PBEsol on HSE06 geometries run on diamond cubic Si (space group Fd-3m), B on Si's site next to interstitial Si, charge 0, spin 1/2, about Cs symmetry, nucleus: Si with 4 Si at 2.33 to 2.36 Å, 3.25 Å from the atom with the most spin (remark: this charge is never the stable one; the isotropic part lacks core polarization) finished: isotropic hyperfine constant a(²⁹Si) = -60.1 MHz, ²⁹Si anisotropic HFCC A_aniso (A∥ = A_iso + 2A_aniso) = -13.5 MHz
r2SCAN on HSE06 geometries run on 4H-SiC, nickel interstitial defect (Ni(i)), 4H polytype, charge +2, spin 1, about C3v symmetry, nucleus: Si with 4 C at 1.79 to 1.98 Å and 1 Ni at 2.15 Å, 2.15 Å from the atom with the most spin, mean of 3 alike (remark: the isotropic part lacks core polarization) finished: isotropic hyperfine constant a(²⁹Si) = -1.07 MHz, ²⁹Si anisotropic HFCC A_aniso (A∥ = A_iso + 2A_aniso) = 0.91 MHz
DD-PBE0 on HSE06 geometries run on β-Si3N4 (space group P63/m), Al on Si's site next to C on N's site, charge +1, spin 1/2, on the N site with 3 Si at a mean 1.73 Å, about C1 symmetry, nucleus: Si with 4 N at 1.67 to 1.96 Å, 2.86 Å from the atom with the most spin (remark: the isotropic part lacks core polarization) finished: isotropic hyperfine constant a(²⁹Si) = -29.2 MHz, ²⁹Si anisotropic HFCC A_aniso (A∥ = A_iso + 2A_aniso) = -3.72 MHz